Formula, Symmetry, Case, Theory, Remark, Result
ordered BeSiAs1.5P0.5, #5, Li incorporated on the Be sublattice (Li(Be)), a hydrogen-like model (on r²SCAN's band mass), a hydrogen-like estimate, acceptor level above the VBM 0.05 eV; depth of the defect's deepest level from the nearer band edge 0.05 eV
Hf1 O1 Zr2(103) surface, #52, -, r²SCAN+rVV10, -, surface formation energy 2.18 J m⁻²